Computed values

| formula | system | theory | remark | Gibbs energy ΔG at 25 °C of the third intermediate referenced to the separated reactants (uncleaved bond, new ligand other than water at the metal centre) [kJ mol⁻¹] | Gibbs energy of the fourth transition state relative to the separated reactants (P-O forms, Al-P breaks, O-O breaks and 2 H transfers, 25 °C) [kJ/mol] | ΔG(separated reactants → product complex) at 25 °C [kJ mol⁻¹] |
|---|---|---|---|---|---|---|
| aqueous-phase oxidation of AlCl2(H2O)-PH2 (a model cluster for AlP) with H2O2 at the Al-P bond | extra explicit H2O: 3, etchant: 1 mol/L, reaction type: multistep oxidation | LC-ωPBE-D3(BJ)/SMD//B3LYP-D4 | this method missed its lab check; includes the metal's uptake of water; the metal may hold too few waters | -54.6 | 43.4 | -443.6 |